Calculated properties

Q: What does DFT-r2SCAN give for the (112) face of AgCu$_{2}$AsS$_{4}$ [I$\bar{4}$] (remark: may be polar)?
A: The γ$_{surf}$ is 0.34 J m⁻².

Q: What does r2SCAN+rVV10 give for CuAu$_{2}$TiSe$_{4}$ [P$\bar{3}$]?
A: The magnetic moment per atom is 0.03 μB per atom.

Task: estimate the DFT-PBEsol result for HfTi2Cr3Ge3 [Amm2].
Answer: heat of formation -0.43 eV/atom

Q: What does r2SCAN+rVV10 give for Cu6InP3 [R3m]?
A: The volume is 14.8 Å³ per atom.

Task: estimate the r2SCAN+rVV10 result for ScCoNi$_{3}$As$_{4}$ [Pmm2].
Answer: heat of formation -0.49 eV/atom

Task: estimate the DFT-r2SCAN result for FeIr$_{2}$Cu [R$\bar{3}$m].
Answer: theoretical bandgap 0.00 eV

Q: What does DFT-r2SCAN give for Mn$_{4}$Co$_{3}$Ni [P4/mmm]?
A: The maximum magnetic moment on an individual atom is 3.41 μ_B, the net magnetization is 0.34 T, the abs(P(E$_{F}$)) is 44 % and the energy gain of the FM state over the most stable alternative spin configuration is -123 meV per magnetic atom.

Q: What does DFT-r2SCAN give for PdHf2O5 [P4/mbm]?
A: The magnetic moment per atom is 0.00 μB per atom.